When B substituting for Si at the coincidence interface of Si-terminated NiSi2(111) with Ti-terminated TiN(111) (area per solute 0.88 nm², supercell with 7:12 surface cells, rotation angle 10.9°, in-plane strains in TiN of -2.8% and -2.8%) is calculated with r2SCAN (remark: not checked against measurements; an idealized interface, with no sites tried inside the TiN; the conductor would break within itself first), the bulk-to-surface segregation energy (substitutional in NiSi₂ to the TiN fracture face, negative when the surface is preferred) is -0.01 eV.